Computed values

We ran SOGGA on a boron-on-carbon substitution (B_C) (next to 3 Ti and 3 Zr) in rhombohedral VTi2Zr2C5 in No. 166 (1 in 20) and found that its density of states within about 0.4 eV of the Fermi energy is 0.273 states/eV per atom. When a manganese-on-platinum substitution (Mn_Pt) (site 1 of 2) in tetragonal Al2Pt2CoCrTi2 in No. 115 (1 in 8) is calculated with r2SCAN meta-GGA, the density of states within about 0.4 eV of the Fermi energy is 0.469 states/eV per atom, the spin polarization near E_F is 32.92 %, the net spin magnetisation per cell is 6.999 Bohr magnetons and the highest spin moment of any atom is 2.950 Bohr magnetons. When an antimony-on-sulfur substitution (Sb_S) (site 2 of 3) in monoclinic ordered ZrS1.5Te0.5 in No. 12 (1 in 18) is calculated with rVV10, the density of states within about 0.4 eV of the Fermi energy is 0.229 states/eV per atom. When neutral platinum on the palladium site (Pt_Pd) (next to 2 Mg, 8 Pd and 2 Pt) in triclinic Pd8Pt3Mg2 in No. 2 (26-atom cell) is calculated with rev-vdW-DF2, the density of states within about 0.4 eV of the Fermi energy is 1.085 states/eV per atom. When an indium-on-gallium substitution (In_Ga) in tetragonal AlGa4Ni in No. 140 (1 in 16) is calculated with r2SCAN+SOC (remark: doubtful), the density of states within about 0.4 eV of the Fermi energy is 0.202 states/eV per atom. When Zn substituting for Mg in Ca2Mg3Pd in R-3m (8.33% Zn) is calculated with r2SCAN+rVV10, the density of states within about 0.4 eV of the Fermi energy is 0.582 states/eV per atom. When neutral carbon on the silicon site (C_Si) (site 1 of 2) in trigonal Ti2NbSi2C5 in No. 156 (30-atom cell) is calculated with SG4, the density of states within about 0.4 eV of the Fermi energy is 0.291 states/eV per atom. When a tungsten-on-niobium substitution (W_Nb) in hexagonal MoNb2Zr3N6 in No. 187 (1 in 8) is calculated with HISS, the density of states within about 0.4 eV of the Fermi energy is 0.297 states/eV per atom. When a neutral Ir-on-Ti antisite in Ti2Ir6B in P4/mmm (36-atom cell) is calculated with r2SCAN+SOC, the density of states within about 0.4 eV of the Fermi energy is 0.562 states/eV per atom. When Au substituting for Ru in Ru2B3 in P63/mmc (1 in 16) is calculated with DFT (PBEsol), the density of states within about 0.4 eV of the Fermi energy is 0.244 states/eV per atom. We ran DFT (PBEsol) on a neutral nickel-site vacancy (V_Ni) (16-fold site) in cubic Ni5Ta in No. 216 (24-atom cell) and found that its density of states within about 0.4 eV of the Fermi energy is 0.892 states/eV per atom. We ran r2SCAN meta-GGA on an iron-on-rhodium substitution (Fe_Rh) in trigonal Al3Cu2RhHf3 in No. 157 (1 in 6) and found that its density of states within about 0.4 eV of the Fermi energy is 0.599 states/eV per atom. We ran HSE06 hybrid DFT on neutral tellurium on the gallium site (Te_Ga) in monoclinic ordered In0.6Ga0.4Te in No. 12 (30-atom cell) and found that its density of states within about 0.4 eV of the Fermi energy is 0.371 states/eV per atom. When an indium-on-silicon substitution (In_Si) (4-fold site) in tetragonal Pt4MgCa2Si3 in No. 115 (1 in 12) is calculated with r2SCAN meta-GGA, the density of states within about 0.4 eV of the Fermi energy is 0.461 states/eV per atom. We ran HISS on a neutral lanthanum-site vacancy (V_La) in hexagonal Sn3La3Ca2 in No. 193 (32-atom cell) and found that its density of states within about 0.4 eV of the Fermi energy is 0.271 states/eV per atom. We ran r2SCAN meta-GGA on tetragonal Au5Ba2Ge3 in No. 115 and found that its density of states within about 0.4 eV of the Fermi energy is 0.318 states/eV per atom. When D024 TiPt3 in P63/mmc is calculated with rMS-RPBEl, the density of states within about 0.4 eV of the Fermi energy is 0.499 states/eV per atom. We ran MS-B86bl on a neutral Pt vacancy (next to 8 Pt and 4 Ti) in YTiPt6 in P4/mmm (32-atom cell) and found that its density of states within about 0.4 eV of the Fermi energy is 0.486 states/eV per atom. When Ga substituting for Ge in Cr3GeC in Cmcm (1 in 6) is calculated with HSEsol, the density of states within about 0.4 eV of the Fermi energy is 0.277 states/eV per atom, the spin polarization near E_F is -32.15 % and the highest spin moment of any atom is 1.901 Bohr magnetons. We ran DFT (PBEsol) on tetragonal CuTa4Te4Se4 in No. 119 and found that its density of states within about 0.4 eV of the Fermi energy is 0.623 states/eV per atom. When a nickel-on-cobalt substitution (Ni_Co) in L21 AlCo2Mn (25% Ni) is calculated with WC, the density of states within about 0.4 eV of the Fermi energy is 0.503 states/eV per atom, the spin polarization near E_F is 45.79 %, the net spin magnetisation per cell is 8.886 Bohr magnetons and the highest spin moment of any atom is 2.781 Bohr magnetons. We ran HSE06 hybrid DFT on a neutral Ga-on-In antisite (next to 4 P) in In3GaP2Sb2 in R3m (32-atom cell) and found that its density of states within about 0.4 eV of the Fermi energy is 0.027 states/eV per atom. We ran HSE06 hybrid DFT on orthorhombic Cu3NiO6 in No. 65 and found that its density of states within about 0.4 eV of the Fermi energy is 0.021 states/eV per atom, its spin polarization near E_F is -29.24 % and its highest spin moment of any atom is 1.092 Bohr magnetons. When cubic Sn2Ca6NS in No. 225 is calculated with r2SCAN+rVV10, the density of states within about 0.4 eV of the Fermi energy is 0.469 states/eV per atom.